Simulation summary

## tetragonal YMn2Si2 [I4/mmm]
HSE results
remark: doubtful
volume per atom: 17.9 Å³/atom

## tetragonal CsRbS [P4_2/mmc]
mBJ results
electron effective mass m*: 0.47 m0